Relaxed structures from a DFT study of Co substituting for Si at the (101) twin boundary in MnP-type NiSi

They can include metastable forms and reference structures, such as a clean host or a free molecule. Learned potentials proposed many of the starting structures, and made any amorphous part.

A periodic cell (CoNi112Si111, net moment 2.1 μB), relaxed in r2SCAN with the first 40 atoms held:
224
Lattice="6.6893 7.5588 0 -6.6893 7.5588 0 0 0 26.6576" pbc="T T T"
Si -4.18 5.128 0.208
Si 2.509 5.129 0.208
Si -0.836 4.463 0.3
Ni -2.244 6.385 0.345
Ni 0.572 6.385 0.345
Ni 4.445 6.385 0.345
Si -0.836 12.023 0.3
Ni 0.572 13.943 0.345
Ni -2.636 4.137 1.7
Ni 0.964 4.137 1.699
Ni -2.636 11.696 1.7
Ni 0.964 11.696 1.699
Si 0.841 1.821 1.822
Ni -4.182 7.773 1.778
Ni 2.507 7.773 1.778
Si -2.514 9.378 1.822
Si 0.841 9.38 1.822
Si 4.175 9.378 1.822
Ni -0.835 7.816 1.908
Ni 5.854 7.816 1.908
Ni -0.835 4.036 24.75
Ni -0.835 11.595 24.75
Si -2.514 5.599 24.836
Si 0.841 5.6 24.835
Si 4.175 5.599 24.836
Si 0.841 13.159 24.835
Ni 2.507 3.994 24.88
Ni 2.507 11.553 24.88
Ni -5.725 7.917 24.958
Ni -2.636 7.916 24.958
Ni 0.964 7.916 24.958
Ni 4.053 7.916 24.958
Ni -2.244 2.605 26.313
Ni 0.572 2.605 26.313
Ni -2.244 10.165 26.313
Ni 0.572 10.164 26.313
Si -0.836 8.243 26.357
Si 5.853 8.243 26.357
Si -4.18 8.908 26.449
Si 2.509 8.908 26.449
Si -2.508 6.303 2.585
Si 0.83 6.302 2.585
Si 4.183 6.304 2.586
Si 0.83 13.86 2.585
Si -0.837 4.367 3.196
Si -0.838 11.926 3.195
Si 2.506 4.405 3.316
Si 2.506 11.96 3.316
Si -4.188 8.861 3.828
Si 2.508 8.863 3.829
Si -0.837 1.302 3.889
Si -0.84 8.862 3.884
Ni -2.505 2.865 4.032
Ni 0.828 2.867 4.033
Ni -2.51 10.425 4.024
Ni 0.827 10.426 4.025
Ni -4.188 6.609 4.133
Ni -0.838 6.573 4.138
Ni 2.504 6.611 4.134
Ni -0.836 14.134 4.143
Ni -2.526 8.214 5.445
Ni -0.835 4.367 5.505
Ni 2.507 4.369 5.545
Ni -5.847 8.221 5.471
Ni 0.843 8.218 5.451
Ni 4.173 8.219 5.463
Ni -0.838 11.932 5.503
Ni 2.499 11.926 5.544
Si -2.513 5.947 5.678
Si 0.835 5.959 5.697
Si 4.178 5.953 5.682
Si 0.832 13.519 5.699
Si -2.518 2.865 6.303
Si 0.84 2.871 6.314
Si -2.51 10.415 6.29
Si 0.823 10.421 6.3
Si -4.182 8.506 7.044
Si -0.84 8.492 7.001
Si 2.495 8.501 7.039
Si 5.853 8.498 7.036
Si -0.845 5.403 7.63
Si -0.848 12.959 7.644
Si -4.188 5.4 7.652
Si 2.496 5.406 7.653
Ni -5.859 6.99 7.826
Ni -2.522 6.983 7.771
Ni 0.83 6.983 7.822
Ni 4.173 6.992 7.782
Ni -0.85 3.14 7.87
Ni 2.534 3.141 7.886
Ni -0.858 10.702 7.854
Ni 2.49 10.694 7.878
Ni -2.501 4.738 9.195
Ni 0.806 4.793 9.195
Ni 4.163 4.757 9.193
Ni -0.838 8.477 9.229
Ni 0.832 12.35 9.182
Ni -0.825 0.93 9.307
Ni -4.178 8.503 9.31
Ni 2.488 8.487 9.303
Si 0.84 2.501 9.44
Si 0.789 10.044 9.49
Si 4.171 10.043 9.503
Si -2.456 10.068 9.611
Si -2.49 6.977 9.999
Si 4.181 6.95 10.014
Si -5.854 6.984 10.144
Si 0.773 7.05 10.161
Si -4.164 5.071 10.74
Si 2.451 5.106 10.734
Si -0.846 5.034 10.766
Si -0.851 12.557 10.753
Ni 0.851 3.532 11.422
Ni 0.91 11.176 11.401
Si -0.842 1.976 11.503
Si -4.143 9.53 11.506
Si 2.477 9.53 11.5
Co -0.928 9.618 11.513
Ni -2.528 3.57 11.561
Ni -4.028 7.21 11.633
Ni 2.636 7.225 11.631
Ni 5.715 7.205 11.636
Ni -2.654 11.293 11.631
Ni -1.032 7.163 11.665
Ni -0.553 4.945 13.001
Ni 2.159 5.005 13.003
Si -5.852 6.889 13.011
Si 0.798 6.943 12.99
Ni -0.551 12.502 12.981
Ni 2.24 12.541 13.004
Si 4.164 6.114 13.085
Si -2.506 6.153 13.14
Si -2.452 9.867 13.462
Si 4.182 9.956 13.534
Si 0.848 3.105 13.639
Si 0.827 10.654 13.591
Ni -0.552 1.185 13.665
Ni -4.459 8.735 13.668
Ni -0.515 8.739 13.732
Ni 2.225 8.748 13.669
Ni -0.963 3.413 15.029
Ni 2.679 3.401 14.997
Ni -0.967 10.972 15.033
Ni 2.634 10.979 15.021
Ni -2.493 7.344 15.106
Ni 4.182 7.331 15.071
Si -0.846 13.285 15.143
Si -4.172 5.746 15.162
Si -0.828 5.734 15.16
Si 2.534 5.717 15.167
Ni -5.861 7.297 15.23
Ni 0.863 7.28 15.24
Si -0.835 1.251 15.905
Si -4.176 8.805 15.903
Si -0.814 8.807 15.934
Si 2.512 8.81 15.906
Si 0.857 3.188 16.505
Si 0.838 10.746 16.517
Si -2.509 3.155 16.638
Si -2.5 10.707 16.642
Si 4.188 6.259 17.149
Si -2.501 6.255 17.156
Si 0.852 6.253 17.22
Si 0.836 13.82 17.21
Ni -0.821 4.69 17.352
Ni 2.517 4.685 17.358
Ni -0.825 12.251 17.355
Ni 2.504 12.255 17.354
Ni 0.839 0.988 17.461
Ni -2.503 8.505 17.466
Ni 0.852 8.54 17.478
Ni 4.186 8.507 17.458
Ni 0.842 3.194 18.824
Ni -4.172 6.907 18.783
Ni -0.836 6.902 18.789
Ni 2.524 6.909 18.79
Ni 5.848 6.907 18.787
Ni 0.839 10.753 18.831
Ni -2.504 3.199 18.868
Ni -2.505 10.753 18.872
Si -0.831 1.61 19.016
Si -4.18 9.171 19.006
Si -0.831 9.164 19.022
Si 2.516 9.175 19.011
Si -0.827 4.7 19.626
Si 2.513 4.707 19.625
Si -0.83 12.259 19.626
Si 2.508 12.266 19.622
Si -5.855 6.634 20.355
Si -2.502 6.63 20.36
Si 0.839 6.635 20.357
Si 4.189 6.626 20.363
Si 0.84 2.172 20.96
Si -2.503 9.72 20.977
Si 0.839 9.729 20.964
Si 4.187 9.723 20.975
Ni -4.179 8.139 21.112
Ni 2.514 8.141 21.115
Ni -2.51 4.428 21.199
Ni 0.846 4.431 21.196
Ni -0.83 8.14 21.155
Ni 5.859 8.143 21.152
Ni -2.509 11.985 21.203
Ni 0.845 11.99 21.196
Ni -0.833 2.792 22.516
Ni -0.834 10.35 22.518
Ni -4.181 10.385 22.523
Ni 2.508 10.386 22.523
Ni -5.858 6.642 22.628
Ni -2.502 6.641 22.629
Ni 0.833 6.642 22.63
Ni 4.188 6.641 22.63
Si -4.18 5.079 22.827
Si -0.834 5.078 22.771
Si 2.51 5.079 22.827
Si -0.834 12.636 22.773
Si -4.181 8.179 23.341
Si 2.509 8.18 23.342
Si -0.835 8.145 23.463
Si 5.854 8.146 23.462
Si 0.834 2.522 24.072
Si -2.505 10.082 24.073
Si 0.833 10.081 24.073
Si 4.185 10.082 24.072

A periodic cell (CoNi112Si111, net moment 2.1 μB), relaxed in r2SCAN with the first 40 atoms held:
224
Lattice="6.6893 7.5588 0 -6.6893 7.5588 0 0 0 26.6576" pbc="T T T"
Si -4.18 5.128 0.208
Si 2.509 5.129 0.208
Si -0.836 4.463 0.3
Ni -2.244 6.385 0.345
Ni 0.572 6.385 0.345
Ni 4.445 6.385 0.345
Si -0.836 12.023 0.3
Ni 0.572 13.943 0.345
Ni -2.636 4.137 1.7
Ni 0.964 4.137 1.699
Ni -2.636 11.696 1.7
Ni 0.964 11.696 1.699
Si 0.841 1.821 1.822
Ni -4.182 7.773 1.778
Ni 2.507 7.773 1.778
Si -2.514 9.378 1.822
Si 0.841 9.38 1.822
Si 4.175 9.378 1.822
Ni -0.835 7.816 1.908
Ni 5.854 7.816 1.908
Ni -0.835 4.036 24.75
Ni -0.835 11.595 24.75
Si -2.514 5.599 24.836
Si 0.841 5.6 24.835
Si 4.175 5.599 24.836
Si 0.841 13.159 24.835
Ni 2.507 3.994 24.88
Ni 2.507 11.553 24.88
Ni -5.725 7.917 24.958
Ni -2.636 7.916 24.958
Ni 0.964 7.916 24.958
Ni 4.053 7.916 24.958
Ni -2.244 2.605 26.313
Ni 0.572 2.605 26.313
Ni -2.244 10.165 26.313
Ni 0.572 10.164 26.313
Si -0.836 8.243 26.357
Si 5.853 8.243 26.357
Si -4.18 8.908 26.449
Si 2.509 8.908 26.449
Si -2.506 6.304 2.585
Si 0.832 6.302 2.585
Si 4.182 6.303 2.585
Si 0.832 13.861 2.587
Si -0.837 4.366 3.195
Si -0.836 11.927 3.196
Si 2.508 4.402 3.316
Si 2.507 11.962 3.317
Si -4.18 8.86 3.832
Si 2.506 8.86 3.831
Si -0.839 1.301 3.888
Si -0.835 8.858 3.886
Ni -2.507 2.865 4.025
Ni 0.829 2.865 4.025
Ni -2.503 10.423 4.026
Ni 0.829 10.426 4.029
Ni -4.182 6.608 4.136
Ni -0.836 6.571 4.14
Ni 2.505 6.607 4.134
Ni -0.838 14.131 4.142
Ni -0.835 4.366 5.501
Ni 2.51 4.366 5.542
Ni -5.847 8.218 5.461
Ni -2.509 8.212 5.456
Ni 0.843 8.223 5.457
Ni 4.171 8.212 5.456
Ni -0.833 11.929 5.506
Ni 2.506 11.928 5.546
Si -2.505 5.947 5.686
Si 4.18 5.948 5.686
Si 0.836 5.958 5.696
Si 0.836 13.519 5.7
Si -2.515 2.852 6.295
Si 0.833 2.865 6.299
Si -2.498 10.411 6.295
Si 0.833 10.422 6.303
Si -4.183 8.498 7.033
Si -0.827 8.486 7.048
Si 5.856 8.492 7.028
Si 2.5 8.491 7.053
Si -0.83 5.404 7.645
Si -0.835 12.95 7.647
Si -4.186 5.398 7.66
Si 2.499 5.411 7.659
Ni -5.856 6.98 7.835
Ni -2.518 6.983 7.783
Ni 0.833 6.976 7.785
Ni 4.189 6.983 7.784
Ni -0.851 3.135 7.855
Ni 2.521 3.138 7.86
Ni -0.839 10.698 7.866
Ni 2.51 10.7 7.87
Ni 0.834 4.731 9.136
Ni -2.489 4.758 9.204
Ni 4.165 4.758 9.204
Ni 0.835 12.312 9.197
Ni -0.82 0.927 9.305
Ni -4.196 8.486 9.305
Ni -0.917 8.516 9.309
Ni 2.591 8.517 9.309
Si 0.836 2.494 9.438
Si 0.836 9.961 9.452
Si -2.54 10.081 9.512
Si 4.213 10.082 9.512
Si -2.5 6.949 10.016
Si 4.173 6.949 10.016
Si -5.855 6.971 10.155
Co 0.837 6.966 10.286
Si -4.183 5.031 10.747
Si -0.759 5.189 10.73
Si 2.431 5.186 10.73
Si -0.834 12.591 10.748
Ni 0.835 3.562 11.41
Ni 0.836 11.072 11.414
Si -0.828 1.977 11.507
Si -4.191 9.537 11.507
Si -0.874 9.543 11.487
Si 2.546 9.543 11.488
Ni -2.454 3.623 11.567
Ni -4.032 7.208 11.64
Ni 5.702 7.209 11.641
Ni -2.562 11.182 11.567
Ni -1.163 7.264 11.765
Ni 2.835 7.264 11.765
Si 0.836 7 12.864
Ni -0.54 4.998 12.994
Ni 2.212 4.997 12.993
Si -5.853 6.91 13.007
Ni -0.525 12.514 12.99
Ni 2.197 12.514 12.989
Si -2.548 6.102 13.151
Si 4.219 6.101 13.152
Si -2.516 9.974 13.523
Si 4.189 9.975 13.523
Si 0.836 3.133 13.622
Si 0.837 10.668 13.637
Ni -0.549 1.198 13.674
Ni -4.468 8.757 13.674
Ni -0.564 8.785 13.679
Ni 2.238 8.785 13.679
Ni -0.969 3.425 15.024
Ni 2.641 3.424 15.025
Ni -0.971 10.987 15.032
Ni 2.642 10.987 15.034
Ni -2.51 7.341 15.098
Ni 4.181 7.341 15.098
Si -4.183 5.742 15.159
Si -0.844 5.737 15.163
Si 2.515 5.736 15.162
Ni -5.854 7.305 15.232
Ni 0.836 7.289 15.171
Si -0.836 13.301 15.159
Si -0.835 1.259 15.91
Si -4.182 8.817 15.911
Si -0.828 8.811 15.909
Si 2.501 8.811 15.91
Si 0.836 3.196 16.517
Si 0.835 10.751 16.52
Si -2.505 3.161 16.645
Si -2.51 10.72 16.645
Si -2.505 6.264 17.159
Si 0.837 6.273 17.183
Si 4.178 6.265 17.159
Si 0.836 13.827 17.217
Ni -0.825 4.701 17.355
Ni 2.499 4.701 17.354
Ni -0.83 12.259 17.353
Ni 2.503 12.259 17.352
Ni 0.835 0.994 17.466
Ni -2.503 8.515 17.462
Ni 0.835 8.546 17.462
Ni 4.18 8.515 17.462
Ni 0.834 3.199 18.83
Ni -4.173 6.914 18.783
Ni -0.836 6.912 18.785
Ni 2.507 6.916 18.781
Ni 5.844 6.911 18.788
Ni 0.834 10.761 18.831
Ni -2.508 3.204 18.872
Ni -2.509 10.762 18.872
Si -0.837 1.613 19.02
Si -4.182 9.179 19.007
Si -0.835 9.172 19.021
Si 2.505 9.18 19.007
Si -0.83 4.708 19.627
Si 2.503 4.714 19.622
Si -0.834 12.266 19.627
Si 2.506 12.272 19.622
Si -5.856 6.64 20.355
Si -2.503 6.634 20.359
Si 0.833 6.638 20.358
Si 4.18 6.634 20.359
Si 0.836 2.174 20.962
Si -2.507 9.726 20.977
Si 0.836 9.735 20.962
Si 4.183 9.726 20.976
Ni -4.18 8.143 21.112
Ni 2.508 8.144 21.112
Ni -2.513 4.432 21.199
Ni 0.842 4.434 21.198
Ni -0.834 8.145 21.153
Ni 5.854 8.145 21.152
Ni -2.515 11.991 21.199
Ni 0.842 11.995 21.195
Ni -0.836 2.793 22.517
Ni -4.183 10.387 22.523
Ni -0.836 10.353 22.517
Ni 2.506 10.388 22.523
Ni -5.859 6.644 22.628
Ni -2.504 6.643 22.628
Ni 0.83 6.644 22.63
Ni 4.184 6.643 22.628
Si -4.182 5.081 22.828
Si -0.836 5.079 22.772
Si 2.507 5.08 22.828
Si -0.837 12.639 22.772
Si -4.182 8.18 23.341
Si 2.508 8.181 23.341
Si -0.836 8.146 23.463
Si 5.853 8.146 23.462
Si 0.832 2.522 24.072
Si -2.506 10.082 24.073
Si 0.832 10.081 24.072
Si 4.183 10.082 24.073

A periodic cell (CoNi112Si111, net moment 1.7 μB), relaxed in r2SCAN with the first 40 atoms held:
224
Lattice="6.6893 7.5588 0 -6.6893 7.5588 0 0 0 26.6576" pbc="T T T"
Si -4.18 5.128 0.208
Si 2.509 5.129 0.208
Si -0.836 4.463 0.3
Ni -2.244 6.385 0.345
Ni 0.572 6.385 0.345
Ni 4.445 6.385 0.345
Si -0.836 12.023 0.3
Ni 0.572 13.943 0.345
Ni -2.636 4.137 1.7
Ni 0.964 4.137 1.699
Ni -2.636 11.696 1.7
Ni 0.964 11.696 1.699
Si 0.841 1.821 1.822
Ni -4.182 7.773 1.778
Ni 2.507 7.773 1.778
Si -2.514 9.378 1.822
Si 0.841 9.38 1.822
Si 4.175 9.378 1.822
Ni -0.835 7.816 1.908
Ni 5.854 7.816 1.908
Ni -0.835 4.036 24.75
Ni -0.835 11.595 24.75
Si -2.514 5.599 24.836
Si 0.841 5.6 24.835
Si 4.175 5.599 24.836
Si 0.841 13.159 24.835
Ni 2.507 3.994 24.88
Ni 2.507 11.553 24.88
Ni -5.725 7.917 24.958
Ni -2.636 7.916 24.958
Ni 0.964 7.916 24.958
Ni 4.053 7.916 24.958
Ni -2.244 2.605 26.313
Ni 0.572 2.605 26.313
Ni -2.244 10.165 26.313
Ni 0.572 10.164 26.313
Si -0.836 8.243 26.357
Si 5.853 8.243 26.357
Si -4.18 8.908 26.449
Si 2.509 8.908 26.449
Si -2.509 6.301 2.586
Si 0.828 6.299 2.584
Si 4.18 6.301 2.581
Si 0.83 13.859 2.583
Si -0.84 4.361 3.196
Si -0.84 11.922 3.185
Si 2.507 4.396 3.309
Si 2.504 11.956 3.313
Si -4.187 8.853 3.829
Si 2.501 8.855 3.825
Si -0.844 1.3 3.882
Si -0.84 8.849 3.886
Ni -2.514 2.86 4.026
Ni 0.827 2.859 4.024
Ni -2.507 10.413 4.02
Ni 0.823 10.416 4.022
Ni -4.19 6.6 4.133
Ni -0.841 6.562 4.14
Ni 2.503 6.6 4.128
Ni -0.843 14.126 4.132
Ni -5.864 8.203 5.449
Ni -2.521 8.19 5.446
Ni 0.842 8.193 5.449
Ni 4.165 8.206 5.447
Ni 2.51 4.343 5.53
Ni -0.842 4.357 5.506
Ni -0.844 11.9 5.486
Ni 2.489 11.909 5.539
Si -2.521 5.928 5.683
Si 0.839 5.93 5.685
Si 4.179 5.933 5.667
Si 0.817 13.497 5.682
Si 0.828 2.851 6.296
Si -2.509 10.385 6.288
Si 0.817 10.392 6.294
Si 4.16 10.413 6.295
Si -0.839 8.441 7.015
Si -4.2 8.469 7.01
Si 2.501 8.483 7.026
Si 5.837 8.486 7.013
Si -4.219 5.381 7.647
Si -0.85 5.4 7.646
Si 2.52 5.365 7.634
Si -0.86 12.91 7.618
Ni 0.86 6.949 7.798
Ni -5.899 6.96 7.795
Ni -2.549 6.954 7.788
Ni 4.181 6.963 7.768
Ni -0.861 3.133 7.855
Ni 2.518 3.1 7.859
Ni -0.851 10.65 7.858
Ni 2.475 10.676 7.873
Ni -2.533 4.756 9.197
Ni 0.847 4.759 9.173
Ni -0.816 8.435 9.241
Ni -2.515 12.251 9.182
Ni 0.798 12.297 9.175
Ni -4.257 8.445 9.263
Ni 2.514 8.463 9.287
Ni 5.829 8.478 9.283
Si 0.807 2.487 9.43
Si -2.488 9.956 9.485
Si 0.799 10.007 9.499
Si 4.158 10.052 9.482
Si 4.177 6.906 9.995
Si -2.5 7.005 10.043
Si -5.931 6.94 10.091
Si 0.855 6.98 10.102
Si -4.227 5.041 10.736
Si -0.832 5.042 10.721
Si 2.514 5.005 10.759
Si -0.862 12.566 10.757
Ni 0.806 3.545 11.422
Si -4.256 9.533 11.406
Ni 0.828 11.137 11.438
Si -0.882 1.969 11.494
Ni -2.539 3.589 11.492
Si 2.444 9.523 11.496
Ni -2.508 11.094 11.45
Ni -0.85 7.15 11.584
Ni -4.197 7.198 11.567
Ni 2.646 7.197 11.619
Ni 5.702 7.202 11.627
Co -2.416 8.674 12.425
Ni -4.359 5.006 12.989
Ni -0.627 4.966 12.982
Ni 2.303 4.968 13.011
Ni -0.722 12.466 13.005
Si -2.493 6.362 13.091
Si -5.908 6.829 13.08
Si 0.849 6.902 13.061
Si 4.161 6.399 13.168
Si 4.175 10.135 13.501
Si 0.805 3.129 13.629
Ni -4.556 8.761 13.644
Si -2.38 10.608 13.618
Si 0.917 10.741 13.633
Ni -0.625 1.196 13.675
Ni 2.29 8.764 13.681
Ni -0.402 8.88 13.69
Ni -0.981 3.47 15.041
Ni 2.563 3.481 15.059
Si -4.158 5.819 15.142
Si -0.826 5.797 15.133
Ni -2.483 7.433 15.098
Ni 2.682 11.049 15.051
Ni -0.795 11.074 15.136
Si 2.515 5.777 15.181
Ni 4.183 7.378 15.178
Si -0.819 13.354 15.168
Ni 0.87 7.346 15.263
Ni -5.866 7.354 15.26
Si -0.831 1.307 15.925
Si -4.19 8.878 15.875
Si -0.788 8.88 15.895
Si 2.524 8.867 15.929
Si 0.807 3.237 16.548
Si -2.491 10.77 16.607
Si 0.927 10.797 16.59
Si -2.492 3.188 16.676
Si -2.489 6.334 17.138
Si 0.847 6.292 17.233
Si 4.195 6.277 17.198
Si 0.859 13.857 17.231
Ni -0.838 4.749 17.365
Ni 2.513 4.723 17.37
Ni -4.138 4.759 17.378
Ni -2.494 8.576 17.441
Ni -0.806 12.291 17.381
Ni 0.851 1.026 17.475
Ni 4.196 8.54 17.487
Ni 0.853 8.579 17.49
Ni 0.835 3.226 18.844
Ni -4.155 6.947 18.793
Ni -0.836 6.942 18.796
Ni 2.523 6.932 18.802
Ni 5.862 6.929 18.804
Ni -2.494 3.225 18.896
Ni -2.499 10.781 18.86
Ni 0.86 10.785 18.866
Si -0.823 1.628 19.035
Si -4.17 9.209 19.004
Si -0.828 9.202 19.021
Si 2.522 9.194 19.029
Si -4.167 4.743 19.64
Si -0.826 4.736 19.637
Si 2.517 4.728 19.632
Si -0.826 12.279 19.642
Si 4.194 6.647 20.374
Si -5.842 6.657 20.365
Si -2.494 6.655 20.372
Si 0.839 6.658 20.365
Si 0.841 2.19 20.97
Si -2.499 9.746 20.97
Si 0.846 9.746 20.979
Si 4.191 9.739 20.991
Ni -4.172 8.164 21.114
Ni 2.518 8.156 21.126
Ni -2.503 4.448 21.212
Ni 0.848 4.45 21.202
Ni -0.827 8.164 21.158
Ni 5.864 8.158 21.165
Ni -2.508 12.005 21.211
Ni 0.853 12.01 21.207
Ni -0.83 2.801 22.524
Ni 2.511 2.837 22.525
Ni -0.833 10.361 22.521
Ni 2.512 10.396 22.532
Ni -5.854 6.653 22.635
Ni -2.499 6.654 22.637
Ni 0.835 6.653 22.635
Ni 4.19 6.653 22.64
Si -4.176 5.089 22.834
Si -0.83 5.088 22.779
Si 2.512 5.089 22.832
Si -0.831 12.647 22.777
Si -4.179 8.188 23.342
Si 2.51 8.189 23.349
Si -0.834 8.153 23.466
Si 5.857 8.152 23.47
Si 0.837 2.525 24.076
Si -2.505 10.084 24.075
Si 0.834 10.084 24.076
Si 4.186 10.085 24.077

A periodic cell (CoNi112Si111, net moment 1.7 μB), relaxed in r2SCAN with the first 40 atoms held:
224
Lattice="6.6893 7.5588 0 -6.6893 7.5588 0 0 0 26.6576" pbc="T T T"
Si -4.18 5.128 0.208
Si 2.509 5.129 0.208
Si -0.836 4.463 0.3
Ni -2.244 6.385 0.345
Ni 0.572 6.385 0.345
Ni 4.445 6.385 0.345
Si -0.836 12.023 0.3
Ni 0.572 13.943 0.345
Ni -2.636 4.137 1.7
Ni 0.964 4.137 1.699
Ni -2.636 11.696 1.7
Ni 0.964 11.696 1.699
Si 0.841 1.821 1.822
Ni -4.182 7.773 1.778
Ni 2.507 7.773 1.778
Si -2.514 9.378 1.822
Si 0.841 9.38 1.822
Si 4.175 9.378 1.822
Ni -0.835 7.816 1.908
Ni 5.854 7.816 1.908
Ni -0.835 4.036 24.75
Ni -0.835 11.595 24.75
Si -2.514 5.599 24.836
Si 0.841 5.6 24.835
Si 4.175 5.599 24.836
Si 0.841 13.159 24.835
Ni 2.507 3.994 24.88
Ni 2.507 11.553 24.88
Ni -5.725 7.917 24.958
Ni -2.636 7.916 24.958
Ni 0.964 7.916 24.958
Ni 4.053 7.916 24.958
Ni -2.244 2.605 26.313
Ni 0.572 2.605 26.313
Ni -2.244 10.165 26.313
Ni 0.572 10.164 26.313
Si -0.836 8.243 26.357
Si 5.853 8.243 26.357
Si -4.18 8.908 26.449
Si 2.509 8.908 26.449
Si -2.504 6.301 2.586
Si 0.834 6.301 2.583
Si 4.186 6.301 2.582
Si 0.836 13.858 2.584
Si -0.832 4.362 3.19
Si -0.836 11.921 3.186
Si 2.51 4.399 3.308
Si 2.511 11.955 3.317
Si -4.178 8.85 3.828
Si 2.515 8.859 3.825
Si -0.83 1.296 3.882
Si -0.831 8.853 3.886
Ni -2.497 2.861 4.026
Ni 0.838 2.857 4.022
Ni -2.503 10.413 4.02
Ni 0.834 10.418 4.024
Ni -4.178 6.598 4.134
Ni -0.83 6.564 4.137
Ni 2.513 6.604 4.126
Ni -0.832 14.123 4.133
Ni -5.846 8.193 5.449
Ni -2.506 8.191 5.445
Ni 0.86 8.204 5.449
Ni 4.186 8.206 5.448
Ni 2.518 4.339 5.529
Ni -0.815 4.352 5.496
Ni -0.836 11.904 5.487
Ni 2.517 11.917 5.546
Si -2.492 5.929 5.683
Si 0.855 5.938 5.681
Si 4.186 5.933 5.666
Si 0.833 13.489 5.685
Si 0.848 2.833 6.294
Si -2.484 2.855 6.295
Si -2.503 10.385 6.289
Si 0.839 10.411 6.295
Si -4.178 8.447 7.019
Si -0.816 8.464 7.005
Si 2.523 8.493 7.018
Si 5.861 8.478 7.021
Si -0.803 5.374 7.633
Si 2.527 5.359 7.632
Si -0.852 12.917 7.62
Si -4.171 5.408 7.659
Ni -5.883 6.949 7.798
Ni -2.468 6.954 7.788
Ni 0.876 6.961 7.795
Ni 4.178 6.964 7.767
Ni -0.806 3.114 7.868
Ni 2.52 3.094 7.862
Ni -0.847 10.657 7.855
Ni 2.531 10.696 7.86
Ni 0.869 4.738 9.175
Ni -2.481 4.758 9.197
Ni -4.2 8.437 9.241
Ni -2.498 12.251 9.18
Ni 0.821 12.32 9.173
Ni -0.758 8.445 9.263
Ni 2.533 8.48 9.283
Ni 5.846 8.462 9.287
Si 0.864 10.047 9.431
Si 0.871 2.448 9.499
Si -2.527 9.956 9.483
Si 4.204 10.053 9.482
Si 4.184 6.905 9.994
Si -2.515 7.006 10.044
Si 0.913 6.939 10.091
Si -5.875 6.981 10.102
Si -4.186 5.045 10.72
Si -0.79 5.042 10.738
Si 2.533 5.006 10.756
Si -0.844 12.564 10.76
Ni 0.842 3.576 11.438
Si -0.766 9.533 11.404
Ni -2.514 11.093 11.45
Ni 0.864 11.105 11.422
Si -0.776 1.964 11.496
Ni -2.481 3.591 11.49
Si 2.55 9.528 11.495
Ni -4.167 7.154 11.583
Ni -0.82 7.199 11.569
Ni 2.659 7.201 11.626
Ni 5.713 7.197 11.619
Co -2.6 8.676 12.435
Ni 2.396 4.907 13.005
Ni -4.39 4.968 12.982
Ni -0.66 5.007 12.99
Ni -0.632 12.527 13.011
Si -2.525 6.365 13.093
Si 0.892 6.828 13.081
Si -5.867 6.904 13.058
Si 4.199 6.401 13.169
Si 4.184 10.139 13.499
Si 0.75 3.184 13.634
Ni -0.456 8.761 13.643
Si -2.641 10.615 13.62
Si 0.869 10.688 13.629
Ni -0.624 1.205 13.68
Ni 2.298 8.755 13.676
Ni -4.623 8.884 13.687
Ni 2.654 11.029 15.043
Ni -1.014 3.492 15.05
Ni 2.461 3.516 15.137
Si -4.195 5.796 15.133
Si -0.864 5.821 15.142
Ni -2.54 7.434 15.1
Ni -0.889 11.039 15.057
Si 2.487 5.795 15.168
Ni 4.176 7.377 15.18
Si -0.846 13.335 15.181
Ni -5.889 7.347 15.261
Ni 0.847 7.353 15.261
Si -0.852 1.309 15.928
Si -4.232 8.883 15.893
Si -0.827 8.877 15.873
Si 2.504 8.865 15.927
Si 0.864 10.793 16.547
Si 0.739 3.24 16.592
Si -2.526 10.77 16.602
Si -2.525 3.188 16.678
Si -2.531 6.334 17.139
Si 0.812 6.297 17.231
Si 4.167 6.276 17.199
Si 0.824 13.852 17.231
Ni -4.18 4.749 17.365
Ni 2.479 4.732 17.381
Ni -0.882 4.759 17.379
Ni -2.522 8.577 17.44
Ni -0.84 12.282 17.37
Ni 0.817 1.021 17.49
Ni 4.171 8.54 17.488
Ni 0.819 8.584 17.475
Ni -4.184 6.946 18.791
Ni -0.866 6.943 18.798
Ni 2.498 6.932 18.8
Ni 5.836 6.928 18.807
Ni 0.831 10.785 18.844
Ni -2.525 3.225 18.898
Ni 0.807 3.226 18.866
Ni -2.518 10.781 18.857
Si -0.853 1.628 19.044
Si -4.192 9.21 19.008
Si -0.851 9.201 19.015
Si 2.491 9.194 19.021
Si -4.192 4.742 19.633
Si -0.852 4.738 19.645
Si 2.498 4.726 19.637
Si -0.845 12.281 19.637
Si 4.171 6.647 20.374
Si -5.864 6.657 20.366
Si -2.521 6.655 20.372
Si 0.818 6.656 20.364
Si 0.825 2.187 20.979
Si -2.515 9.746 20.97
Si 0.829 9.749 20.97
Si 4.172 9.738 20.992
Ni -4.189 8.164 21.116
Ni 2.497 8.157 21.123
Ni -2.526 4.448 21.213
Ni 0.83 4.451 21.206
Ni -0.844 8.164 21.154
Ni 5.845 8.156 21.169
Ni -2.521 12.005 21.21
Ni 0.835 12.009 21.203
Ni -0.843 2.801 22.526
Ni 2.503 2.837 22.527
Ni -0.843 10.36 22.519
Ni 2.5 10.395 22.53
Ni -5.864 6.653 22.636
Ni -2.511 6.653 22.636
Ni 0.824 6.653 22.635
Ni 4.18 6.653 22.64
Si -4.189 5.089 22.835
Si -0.843 5.089 22.779
Si 2.502 5.089 22.832
Si -0.842 12.647 22.777
Si -4.184 8.189 23.344
Si 2.504 8.188 23.347
Si -0.839 8.152 23.463
Si 5.85 8.152 23.472
Si 0.831 2.525 24.075
Si -2.509 10.085 24.075
Si 0.827 10.083 24.075
Si 4.179 10.085 24.077
